{"compound": "orthorhombic FeNiB", "space_group": "Ima2", "method": "GGA-PBEsol", "lattice constant a [Å]": 4.188, "lattice constant b [Å]": 4.986, "lattice constant c [Å]": 4.955, "density [g/cm³]": 8.047, "mean distance to the nearest neighbour [Å]": 2.112, "shortest distance between two atoms [Å]": 2.094}